At the r2SCAN level, the LiY2Rh3 (11-26) surface in R-3m shows a γ_surf of 1.53 J/m².
At the r²SCAN+rVV10 level, the (110) surface of AuCu3-type YIn3 in Pm-3m shows a γ_surf of 1.05 J/m².
According to r²SCAN+rVV10, the CaAlGeH (0001) surface in P3m1 has a γ_surf of 0.90 J/m².
At the r²SCAN+rVV10 level, the (111) surface of BaGe2 in P6/mmm shows a γ_surf of 0.57 J/m².
According to r²SCAN+rVV10, the Th2CoSi3 (103) surface in Imm2 (spin-unpolarized) has a γ_surf of 1.70 J/m².
According to r2SCAN, the ZnBe2O3 (110) surface in Cmc21 has a γ_surf of 1.40 J/m².
According to r2SCAN, the AcPdGe2 (105) surface in Immm has a γ_surf of 0.84 J/m².
According to r2SCAN, the ScPtSn (11-21) surface in P-62m has a γ_surf of 1.11 J/m².
According to r2SCAN, the LiCaPtSn (110) surface in F-43m (remark: perhaps lowered by a distortion) has a γ_surf of 0.68 J/m².
According to r²SCAN+rVV10, the SrRhGa (001) surface in I4/mmm has a γ_surf of 0.44 J/m².
According to PBE, the (110) surface of Zr2Ir in I4/mmm has a γ_surf of 1.62 J/m².
At the r2SCAN level, the Hf2PdH2 (112) surface in I4/mmm shows a γ_surf of 1.75 J/m².
According to r²SCAN+rVV10, the HgCd2Br6 (0001) surface in R-3m has a γ_surf of 0.10 J/m².
At the r2SCAN level, the (112) surface of CaBeSi in I41md shows a γ_surf of 0.97 J/m².
At the r2SCAN level, the La3Ni2IrAl3 (11-21) surface in P-62m (spin-unpolarized) shows a γ_surf of 1.14 J/m².
At the PBE level, the AcNi2 (10-11) surface in P6/mmm (spin-unpolarized) shows a γ_surf of 0.90 J/m².